Calculated properties

At the r2SCAN+rVV10 level, the reaction Si2H5* + H* → SiH2* + SiH4(g) (elimination from an adsorbed fragment; the group's SiH3 leaves with the other site's H) at two bonded surface atoms (Ge-Si2H5 and Ge-H) on H/Ge(110) surface, H-covered everywhere but the reaction site (1.36 nm² slab cell) (remark: not checked against measurements) shows a reaction energy (to the separated products, at the best site found) of 1.59 eV.

According to DD-RSH-CAM, an interstitial C atom in cubic ordered Mg0.125Zn0.875Se [F-43m, #216] (alloy with ordered site occupancies) has a distance from the C atom to its nearest neighbour, Se (charge +3) of 1.89 Å, a distance from the C atom to its nearest neighbour, Se (charge +2) of 1.85 Å, a distance from the C atom to its nearest neighbour, Se (charge +1) of 1.73 Å, a distance from the C atom to its nearest neighbour, Se (charge 0) of 1.80 Å, a distance from the C atom to its nearest neighbour, Se (charge -1) of 1.88 Å and a distance from the C atom to its nearest neighbour, Se (charge -2) of 1.94 Å.

At the ωB97M-V/C-PCM//B3LYP-D4 level, the aqueous cleavage of the Si-O bond of SiF3-OHf(OH)3 (a cluster model of a silicate of Hf) by HF2⁻ (3 further explicit waters, etchant at 1 mol/L, associative path) (remark: this method missed its lab check; the metal has fewer neighbors than in many solids, so may react far more easily than its film; the metal may hold too few waters; forms with a further bridge, which can be much lower, were left out) shows a Gibbs energy barrier at 25 °C (largest rise from the reactants or any minimum reached first) of 49.8 kJ/mol and a log10 of the Eyring rate per bond in s⁻¹ (25 °C, 1 mol/L of etchant) of 4.1.

According to G0W0@ωB97X-D3(BJ)//ωB97X-D3(BJ), gaseous MgCp2(NH3) (name: amminebis(cyclopentadienyl)magnesium) has a binding energy of occupied level 1 (counted from the highest, with levels of like energy grouped) of 7.5 eV.

According to DFT-HSE06, near-interface V_O, SiO2 on Si-strained Si0.5Ge0.5(001) (2.0 Å into the amorphous SiO2 from interface 1, total charge 0, reaction: Si-Si + HF → Si-F + H-Si) (remark: one path at one site in one model; an end point may not be fully relaxed; the path dips below its end; the products have a lower arrangement; not checked against measurements) has an energy of the final state relative to the neutral site alone and HF in the gas of -0.54 eV.

According to DFT-r2SCAN, a Cr atom occupying a Mo lattice site in cubic Mo3Si (trimolybdenum silicide) [Pm-3n, #223] has a Bader charge of Cr of 0.49 e, a magnetic moment of Cr of 0.87 μB, a relaxation volume of -3.7 Å³, a shortest Cr-Mo distance of 2.38 Å and a shortest Cr-Si distance of 2.69 Å.

According to harmonic transition-state theory on rev-vdW-DF2, Ir(CH2CHCH2)2* dissociation to Ir(CH2CHCH2)(CH2CHCH)* + H* at the (100) surface of iridium (remark: this method missed its lab check on barriers) has a log10 of the forward rate constant in s⁻¹ (200 °C) of 10.1, a log10 of the forward rate constant in s⁻¹ (300 °C) of 10.6, a log10 of the forward rate constant in s⁻¹ (400 °C) of 10.9 and a log10 of the backward rate constant in s⁻¹ (300 °C, per site at unit coverages) of 6.1.

At the RPBE//r2SCAN+rVV10 level, the etch step *GaF + *N + HF(g) + HF(g) → *GaF-F + *N-H + HF(g) (HF splitting its H-F bond over GaF and N, with a second HF as the proton's relay) on GaN(10-10) surface with one terminal Ga-F bond per top-layer Ga and one terminal N-H bond per top-layer N (periodic slab with a lateral area of 0.99 nm²) (remark: not checked against measurements) shows a co-adsorption energy of both molecules before reaction (negative if bound) of -0.29 eV, a reaction energy (from the separated reactants to the separated products) of 0.82 eV, a reaction energy (from the separated reactants to the adsorbed products, before desorption) of 0.76 eV and a desorption energy of the gaseous product of 0.06 eV.

According to PW6B95-D3(BJ)//ωB97X-D3(BJ), the WCl5···PH3 precursor complex on the gas-phase protolysis pathway to W(PH2)Cl4 + HCl (doublet state) (remark: not checked against measurements; strong spin-orbit coupling is left out) has an enthalpy at 298 K relative to the separated reactants of -71.6 kJ/mol.

According to RPBE on r2SCAN geometries, Sb_Cu substitutional defect in amorphous Cu50Ta50 (mean of the per-site values) (remark: not checked against measurements; a learned potential made the glass; only 2 sites gave a value) has a substitution energy (against bulk Sb and bulk Cu) of 0.30 eV.

At the level of a mean-field microkinetic model on r2SCAN+rVV10//rev-vdW-DF2 (worse than guessing on published processes), thermal ALD of CuAl2 on Al/Cu-terminated θ-CuAl2(101) from [Cu(Me-amd)]2, then AlH3(N(CH3)3) (doses: 10 Pa for 2 s then 100 Pa for 10 s, with 5 s purges, Me-amd: N,N'-dimethylacetamidinate) (remark: this model missed its lab check; growth from the precursor alone may be false; the precursor already loosens a ligand as it lands; the model has no sink for the precursor's carbon, so any that stays limits growth; saturation is unsure, as dense layers rebuild the surface; the cycles deposit an excess of the co-reactant's metal, off the film's composition; the amount may depend on the film's assumed reach; the co-reactant alone keeps depositing its own metal) shows a net Al growth per cycle (400 °C) of 1.1e+07 atoms/nm² and a net Cu growth per cycle (400 °C) of 14 atoms/nm².

At the PBEsol on HSE06 geometries level, an Os atom occupying a Zr lattice site in monoclinic zirconia [P21/c, #14] (charge -1, spin 1/2, about C1 symmetry, nucleus: O with 1 Os at 2.01 Å and 2 Zr at 2.01 to 2.15 Å, 2.01 Å from the atom with the most spin) shows an isotropic ¹⁷O hyperfine coupling a of -3.40 MHz, an axial ¹⁷O hyperfine coupling b (A∥ = a + 2b) of -6.76 MHz, a quadrupole coupling eQVzz/h of ¹⁷O of -3.20 MHz and a net spin on the atom (in its Voronoi cell) of 0.051 electrons.

At the RPBE//rev-vdW-DF2 level, the reaction SiH4* + Br* → SiH3* + HBr* on Si-terminated tetragonal MoSi2(112) precovered with 6.5 Br per nm² (1.24 nm² cell) (remark: the layer has a lower arrangement that the search missed; the surface itself rearranges; the layer rearranges into a higher form than its reference, and a lower one may exist) shows an energy of the transition state less that on the clean surface, both relative to the gas of 2.20 eV.

At the DFT-HSE06 level, Cl on C's site next to P on C's site in 4H-SiC [P63mc] (in its lowest form at each charge) (remark: the pair may not be bound; its two charges lie on unlike sites or axes; not checked against measurements) shows a transition level above the valence band top at a hydrostatic volume change of -1.5% (+1/0) of 2.470 eV, a transition level above the valence band top at a hydrostatic volume change of +1.5% (+1/0) of 2.428 eV, a transition level above the valence band top at -2% biaxial strain in the (001) plane (+1/0) of 2.473 eV, a transition level above the valence band top at +2% biaxial strain in the (001) plane (+1/0) of 2.252 eV, a transition level above the valence band top at -1% strain under uniaxial stress along [100] in the most favourable orientation (+1/0) of 2.389 eV and a transition level above the valence band top at +1% strain under uniaxial stress along [100] in the most favourable orientation (+1/0) of 2.407 eV.

According to r2SCAN+rVV10//rev-vdW-DF2, the reaction Rh(acac)(cod)* → Rh(CH3C(O)CHC(CH2)O)(cod)* + H* on Rh(111) precovered with 4.5 C2H5 per nm² (1.57 nm² cell, acac: acetylacetonate, cod: 1,5-cyclooctadiene) (remark: the same calculation in rev-vdW-DF2 missed its lab check on clean surfaces' barriers; the slab's lower magnetic state isn't used; it binds differently on the clean surface) has an energy of the transition state less that on the clean surface, both relative to the gas of 2.78 eV.

According to ωB97M-V//ωB97X-D3(BJ), the gas-phase proton-transfer reaction Al(CH3)F2 + HF → AlF3 + CH4 has a reaction enthalpy at 298 K of -158.0 kJ/mol, a Gibbs energy of reaction at 100 °C and 1 bar of -151.0 kJ/mol, a Gibbs energy of reaction at 200 °C and 1 bar of -149.1 kJ/mol, a Gibbs energy of reaction at 300 °C and 1 bar of -147.1 kJ/mol and a Gibbs energy of reaction at 400 °C and 1 bar of -144.9 kJ/mol.

According to DFT-r2SCAN, an O atom (bonded to 4 In; 3.77 Å from the defect) (the higher in coupling of 2 such) at an O vacancy with one H 4.3 Å away (charge -1; as H on metal; the missing O was bonded to 2 In and 1 Ga; the metals nearest to the vacant site are In at 1.8 Å, In at 2.0 Å, In at 2.2 Å, In at 2.3 Å and In at 3.8 Å) in amorphous In-Ga oxide (In:Ga = 2:1) (remark: such values missed their lab check; a learned potential made the glass; it may ionize in a larger cell; metals trap two of the electrons, and in HSE06 such forms are almost never as stable as charge +1) has a quadrupole coupling C_Q of ¹⁷O of 1.50 MHz and a field-gradient asymmetry η of 0.78.

According to r2SCAN+rVV10, the etch step (*O)3SiF + HF(g) → (*O)2SiF2 + *OH (HF breaking the Si-O back bond) on amorphous SiO2 surface with 4.1 OH nm⁻² (initial bond lengths at one Si site: Si–F 1.58 Å, Si–O 1.60, 1.61, 1.63 Å, cell area 1.45 nm²) (remark: this method missed its lab check on barriers; one patch of a glass that a learned potential made; one site of one small amorphous model; the reference surface relaxed to a lower form; the surface is metastable, as it has a lower form) has an activation barrier (from the adsorbed state) of 1.40 eV.

According to DFT-PBEsol, Pd at the coincidence interface of Ru(0001) with β-Si3N4(0001) (one solute atom per 1.58 nm², matched at 25:3 surface cells, rotated by 30°, Si3N4 strained by 2.6% and 2.6%) (remark: the same calculation in r2SCAN missed its lab check; an idealized interface, with no sites tried inside the Si3N4; the fracture surfaces are metastable) has a Rice-Wang change in the work of separation per solute atom (negative if embrittling) (solute on the Ru fracture surface) of -0.02 eV.

According to DFT-r2SCAN, cubic AlN (aluminum nitride) [F-43m, #216] (fully relaxed (111)[-1-12] shear deformation) (remark: not checked against measurements; approximate; only a few wavevectors were tested) has a true stress at the first instability (an elastic one) of 23.7 GPa and an engineering shear strain at the first instability of 18.6 %.

According to r2SCAN + transition-state theory, an O vacancy occupied by a single H atom in amorphous In-Ga-Zn-O (In:Ga:Zn = 4:1:1) (site mean) (remark: a learned potential made the glass; not checked against measurements; in r2SCAN it would probably ionise first at some sites) has a log10 of the lowest-barrier hop's rate per second (charge +1, from H on metal to a hydroxyl, at 100 °C) of -1.1.

According to HSE06 on r2SCAN geometries, a Zn atom (bonded to 4 O; 2.90 Å from the defect) at interstitial H (charge -1; as a hydroxyl; nearest metals In at 2.6 Å, In at 2.6 Å, In at 2.7 Å, Zn at 2.9 Å and In at 2.9 Å) in amorphous In-Zn oxide (In:Zn = 5:1) (remark: such values missed their lab check; a learned potential made the glass; it may ionize in a larger cell; metals trap two of the electrons, and in HSE06 such forms are almost never as stable as charge +1; includes a lasting rearrangement of the glass) has a quadrupole coupling C_Q of ⁶⁷Zn of 20.0 MHz.

According to PBEsol on HSE06 geometries, a vanadium atom occupying a B lattice site in zinc-blende boron nitride (charge -1, spin 3/2, about C3v symmetry, nucleus: B with 4 N at 1.51 to 1.59 Å, 2.6 Å from the atom with the most spin, mean of 6 alike) has an isotropic ¹¹B hyperfine coupling a of 5.09 MHz, an axial ¹¹B hyperfine coupling b (A∥ = a + 2b) of 0.93 MHz, a quadrupole coupling eQVzz/h of ¹¹B of -0.40 MHz and a net spin on the atom (in its Voronoi cell) of 0.020 electrons.

At the r2SCAN+rVV10 level, the band of the C-C stretch of CH3 bonded to C (mixed with the rock of CH3 bonded to C; bend of CH bonded to two C and Ru; the lower in wavenumber of 2 such; one mode per cell) at the reacting site after the step Si-H* + Ru(EtCp)(dmpd) → Si-Ru(EtCp)* + Hdmpd (dmpd = 2,4-dimethylpentadienyl) on Si(100)-(2×1), with one H on each dimer atom (1.2 nm² cell) (remark: not checked against measurements; the product may have lower forms) shows an infrared intensity (per cell, field normal to the surface) of 0.0 km/mol.